Task: estimate the RPBE result for a single additional Cl atom in PtAl2 (platinum dialuminide) (space group #225) (occupying a Pt site after displacing its Pt atom) (remark: not checked against measurements).
Answer: ΔEf relative to the most stable Cl site (Pt-rich limit set by E_f = 0 for a native defect) 0.00 eV, ΔEf relative to the most stable Cl site (Al-rich limit set by E_f = 0 for a native defect) 1.30 eV and ΔEf relative to the most stable Cl site (midpoint chemical potentials) 0.60 eV

Task: estimate the r²SCAN result for a Cl_{Si} center in PtSi (platinum silicide) (space group #62) (remark: not checked against measurements; the crystal distorts easily, so it may depend on the cell).
Answer: ΔEf relative to the most stable Cl site (Si-rich limit set by E_f = 0 for a native defect) 0.16 eV